Computed values

compound; space group; functional; remark; highest optical phonon frequency at Γ [cm^-1]
AgCuAl3; Imm2; PET-OMat-S (machine-learned potential); without LO-TO splitting; 325
Fe2PdNi9; P4/mmm; MACE-MPA-0 (machine-learned potential); without LO-TO splitting; 258